Computed values

When a bismuth-on-tin substitution (next to 1 Ge and 3 Sn) in Sn5Ge2Si5 [Pm] (1 in 10) is calculated with r2SCAN meta-GGA, the density of states within about 0.4 eV of the Fermi energy is 0.181 states/eV per atom.